Computed values

Calculations on TaNb2N3 [P2_1/m, no. 11] (+1% uniaxial strain along [001]) with DFT (PBE) yield an average DOS within approximately ±0.4 eV of the Fermi level of 0.414 states/eV per atom.